N-doped tetragonal (P42/nmc) Hf<sub>0.5</sub>Zr<sub>0.5</sub>O<sub>2</sub> with N on 3.12% of anion sites and charge-compensating O vacancies on 1.56% of O sites, in-plane lattice fixed to the polar phase's (111) plane at +2% biaxial strain, most stable orientation of this phase, one Hf<sub>16</sub>Zr<sub>16</sub>O<sub>61</sub>N<sub>2</sub> special quasirandom structure | r2SCAN+rVV10 (remark: this method missed its lab check; the tetragonal cell is distorted, and is tetragonal only on average; linear only in small fields) | mean static permittivity (at fixed strain): 31.2 | static permittivity normal to the film (at fixed strain, with its fourfold axis at about 55° to the film's normal): 26.8 | lowest principal static permittivity (at fixed strain): 20.2 | middle principal static permittivity (at fixed strain): 32.5 | highest principal static permittivity (at fixed strain): 41.0